r2SCAN+rVV10 gives the band of the Si-N stretch of NH2 bonded to Si (mixed with the motion of the slab's own bonds; rock of NH2 bonded to Si; 2 modes per cell) at the reacting site before the step N-H* + HfCl4 → N-HfCl3* + HCl on α-cristobalite SiO2(101) at a coverage of 4.9 NH2 nm⁻² (1.6 nm² supercell) (remark: not checked against measurements; one of several forms of this termination) an IR intensity per cell with the field normal to the surface of 140 km/mol.
rev-vdW-DF2 predicts that the band of the wag of SiH2 bonded to C and Si (mixed with the C-Si stretch of SiH2 bonded to C and Si; one mode per cell) at the reacting site after the step Si2H6(g) → Si2H5* + H* (at the two atoms of one dimer (bare Si and bare C)) on clean Si(001)-2×1 (2.4 nm² cell) (remark: not checked against measurements; the product may have lower forms) has an IR intensity per cell with the field normal to the surface of 18 km/mol.